Computed values

AuBa2Li7 in R3m; DFT-r2SCAN; net magnetic moment μ 0.00 μB per atom